* In2ScAlN4 (I-4): MACE-MPA-0 (machine-learned potential) lowest optical phonon at the zone centre (negative if imaginary) 127.3 cm⁻¹
* Ni6MoSi6 (P6/mmm), -1.2% biaxial strain in the (0001) plane: PBE lowest optical phonon at the zone centre (negative if imaginary) -68.24 cm⁻¹